| crystal | space group | system | functional | remark | result |
|---|---|---|---|---|---|
| tetragonal zirconium(IV) silicate | I4$_1$/amd | Ga-on-Si substitution (Ga$_{Si}$) | HSE06 | not checked against measurements | zero phonon line (electron capture at charge 0) 5.75 eV; relaxation energy (electron capture at charge 0) 1.33 eV; mean phonon energy (electron capture at charge 0) 56 meV; lower bound on the Huang Rhys factor (electron capture at charge 0) 23.8; classical barrier to nonradiative capture (electron capture at charge 0) 3.69 eV; emission peak if radiative (electron capture at charge 0) 4.43 eV |
| tetragonal ordered AlSb$_{0.5}$As$_{0.5}$ | P$\bar{4}$m2 | interstitial Ru atom (Ru$_{i}$), an ordered alloy | r²SCAN+rVV10 with HSE06 band edges | a lower state may be missing | zero phonon line (hole capture at charge 0) 0.88 eV; relaxation energy (hole capture at charge 0) 0.14 eV; mean phonon energy (hole capture at charge 0) 26 meV; lower bound on the Huang Rhys factor (hole capture at charge 0) 5.3; classical barrier to nonradiative capture (hole capture at charge 0) 0.98 eV; emission width at 300 K (hole capture at charge 0) 0.21 eV |
| sellaite (magnesium difluoride) | - | Rh-on-Mg substitution (Rh$_{Mg}$) | HSE06 | - | zero phonon line (electron capture at charge +1) 4.82 eV; relaxation energy (electron capture at charge +1) 2.31 eV; mean phonon energy (electron capture at charge +1) 70 meV; lower bound on the Huang Rhys factor (electron capture at charge +1) 33.0; classical barrier to nonradiative capture (electron capture at charge +1) 0.68 eV; emission peak if radiative (electron capture at charge +1) 2.51 eV |
| monoclinic ordered Sc$_{0.125}$Al$_{0.875}$N | Cm | Li-on-Al substitution (Li$_{Al}$), an ordered alloy, on the 2a site with 4 N neighbours at a mean 1.91 Å | HSE06 | a lower state may be missing | zero phonon line (electron capture at charge -1) 3.63 eV; relaxation energy (electron capture at charge -1) 0.74 eV; mean phonon energy (electron capture at charge -1) 73 meV; lower bound on the Huang Rhys factor (electron capture at charge -1) 10.1; classical barrier to nonradiative capture (electron capture at charge -1) 2.85 eV; emission peak if radiative (electron capture at charge -1) 2.89 eV |
| CdI2-type hafnium(IV) sulfide | - | Bi-on-S substitution (Bi$_{S}$) | r²SCAN+rVV10 with HSE06 band edges | a charge may not be stable; this method missed its lab check on levels | zero phonon line (hole capture at charge -1) 1.33 eV; relaxation energy (hole capture at charge -1) 0.40 eV; mean phonon energy (hole capture at charge -1) 22 meV; lower bound on the Huang Rhys factor (hole capture at charge -1) 18.1; classical barrier to nonradiative capture (hole capture at charge -1) 0.55 eV; emission width at 300 K (hole capture at charge -1) 0.35 eV |
| cubic ordered ZnSe$_{0.25}$S$_{0.75}$ | P$\bar{4}$3m | Ta-on-Zn substitution (Ta$_{Zn}$), an ordered alloy | HSE06 | - | zero phonon line (electron capture at charge +2) 1.89 eV; relaxation energy (electron capture at charge +2) 0.32 eV; mean phonon energy (electron capture at charge +2) 33 meV; lower bound on the Huang Rhys factor (electron capture at charge +2) 9.9; classical barrier to nonradiative capture (electron capture at charge +2) 1.90 eV; emission peak if radiative (electron capture at charge +2) 1.57 eV |
| wurtzite beryllium monoxide | P6$_3$mc | Nb-on-Be substitution (Nb$_{Be}$) | DD-RSH-CAM | - | zero phonon line (electron capture at charge +2) 6.75 eV; relaxation energy (electron capture at charge +2) 1.27 eV; mean phonon energy (electron capture at charge +2) 108 meV; lower bound on the Huang Rhys factor (electron capture at charge +2) 11.7; classical barrier to nonradiative capture (electron capture at charge +2) 5.91 eV; emission peak if radiative (electron capture at charge +2) 5.48 eV |
| tetragonal lead(II) titanate | - | interstitial Mn atom (Mn$_{i}$) | r²SCAN with HSE06 band edges | a lower state may be missing | zero phonon line (hole capture at charge +2) 1.71 eV; relaxation energy (hole capture at charge +2) 0.53 eV; mean phonon energy (hole capture at charge +2) 47 meV; lower bound on the Huang Rhys factor (hole capture at charge +2) 11.2; classical barrier to nonradiative capture (hole capture at charge +2) 0.65 eV; emission width at 300 K (hole capture at charge +2) 0.44 eV |
| zincblende boron monoarsenide | - | interstitial Ar atom (Ar$_{i}$) | DD-RSH-CAM | the carriers may be the host's own; a lower state may be missing; not converged with the cell's size; this method missed its lab check on levels | zero phonon line (electron capture at charge +1) 1.14 eV |
| GaAl3P4 | P-43m | Cd on Al's site, an ordered alloy | DD-RSH-CAM | not converged with the cell's size; this method missed its lab check on levels | zero phonon line (electron capture at charge 0) 2.13 eV; relaxation energy (electron capture at charge 0) 0.23 eV; mean phonon energy (electron capture at charge 0) 34 meV; lower bound on the Huang Rhys factor (electron capture at charge 0) 6.7; classical barrier to nonradiative capture (electron capture at charge 0) 3.90 eV; emission peak if radiative (electron capture at charge 0) 1.90 eV |